When a (111) film of Br6Rb2Zr (roughly 12 angstroms thick, using the ordered phase's crystallographic axes) is calculated with vdW-DF3-opt1, the EA is 3.73 eV. When lead on the sulfur site in orthorhombic indium monosulfide (space group Pnnm, #58) (site fraction 1/16) is calculated with PBEsol, the substitution energy E_sub is 3.01 eV.